{"compound": "tetragonal Cd3Mn", "space_group": "P4/mmm", "system": "shear strain of +0.75% between the [100] and [001] directions", "method": "MACE-MPA-0 (machine-learned potential)", "remark": "doubtful: it relaxed to a cell whose proportions differ from the given one's by over 8%", "strain-induced change in total energy [meV atom⁻¹]": 0.094, "shear stress σ_s [GPa]": 0.207}
{"compound": "tetragonal SnTiSr2O6", "space_group": "I4/m", "system": "uniaxially strained by +0.8% along [100]", "method": "MACE-MPA-0 (machine-learned potential)", "strain-induced change in total energy [meV atom⁻¹]": 0.542, "axial stress under uniaxial loading (tensile positive) [GPa]": 1.674}
{"compound": "wolframite-type WMgO4", "system": "-1% equibiaxial strain in (010)", "method": "MACE-MPA-0+D3(BJ) (machine-learned potential)", "strain-induced change in total energy [meV atom⁻¹]": 1.789, "mean in-plane stress σ_∥ (positive = tensile) [GPa]": -2.574}
{"compound": "trigonal AlIn5P4As2", "space_group": "P3m1", "system": "-2% equibiaxial strain in (0001)", "method": "PBEsol", "strain-induced change in total energy [meV atom⁻¹]": 9.289, "mean in-plane stress σ_∥ (positive = tensile) [GPa]": -2.937}
{"compound": "cubic Rb2S", "system": "-3% equibiaxial strain in (001)", "method": "PBE", "strain-induced change in total energy [meV atom⁻¹]": 9.661, "mean in-plane stress σ_∥ (positive = tensile) [GPa]": -1.062}
{"compound": "trigonal LuLaO3", "space_group": "P3m1", "system": "uniaxially strained by -0.8% along [0001]", "method": "SevenNet-l3i5+D3(BJ) (machine-learned potential)", "strain-induced change in total energy [meV atom⁻¹]": 0.312, "axial stress under uniaxial loading (tensile positive) [GPa]": -0.875}
{"compound": "Sb2S3", "system": "2D sheet, uniaxial strain of +1.6% parallel to the shortest primitive vector, no Poisson relaxation", "method": "PET-OMAD-S (machine-learned potential)", "strain-induced change in total energy [meV atom⁻¹]": 1.207, "uniaxial stress as force per unit width (positive for tension) [N/m]": 0.903}
{"compound": "YSc2N3", "space_group": "Immm", "system": "+1% uniaxial strain along [100], other dimensions held", "method": "PBEsol", "strain-induced change in total energy [meV atom⁻¹]": 1.321, "axial stress under uniaxial loading (tensile positive) [GPa]": 3.794}
{"compound": "rhombohedral Al3Ga4P7", "space_group": "R3m", "system": "+1% equibiaxial strain in (0001)", "method": "PBE", "strain-induced change in total energy [meV atom⁻¹]": 2.212, "mean in-plane stress σ_∥ (positive = tensile) [GPa]": 1.808}
{"compound": "monoclinic VTa3O10", "space_group": "Pm", "system": "uniaxially strained by +2% along [100]", "method": "PET-OMat-S (machine-learned potential)", "strain-induced change in total energy [meV atom⁻¹]": 3.169, "axial stress under uniaxial loading (tensile positive) [GPa]": 3.465}
{"compound": "trigonal TiSi7C8", "space_group": "P3m1", "system": "-1.5% equibiaxial strain in (0001)", "method": "PET-OMat-S (machine-learned potential)", "strain-induced change in total energy [meV atom⁻¹]": 8.120, "mean in-plane stress σ_∥ (positive = tensile) [GPa]": -8.225}
{"compound": "monoclinic Zr2Se3S", "space_group": "Cm", "system": "-0.5% equibiaxial strain in (100)", "method": "PET-OMat-S+D3(BJ) (machine-learned potential)", "strain-induced change in total energy [meV atom⁻¹]": 0.517, "mean in-plane stress σ_∥ (positive = tensile) [GPa]": -0.694}